Compound; System; Functional; Remark; Core-level N 1s binding-energy shift relative to N bonded to 2 C and Hf in gaseous HfCp(NMe2)3, a mean over 3 such atoms [eV]; Ground-state (initial-state) contribution to the N 1s binding-energy shift relative to N bonded to 2 C and Hf in gaseous HfCp(NMe2)3, averaged over 3 such atoms [eV]; Screening contribution to the N 1s binding-energy shift relative to N bonded to 2 C and Hf in cyclopentadienyltris(dimethylamido)hafnium vapour, averaged over 3 such atoms [eV]
SiO₂ (amorphous, dried, strained and exposed Si, free OH: 1.4/nm²); "N atom (bonded to 2 C and Hf, and to Si of the surface; one of 2 alike) of intact adsorbed HfCp(NMe2)3, coverage 0.69 per nm²"; r2SCAN ΔSCF on r2SCAN+rVV10 geometries; "not checked against measurements; one small patch, and a learned potential made the glass; the surface is metastable, as it has a lower form; partly dissociated, with a bond stretched by over 18%"; 2.01; 2.60; -0.59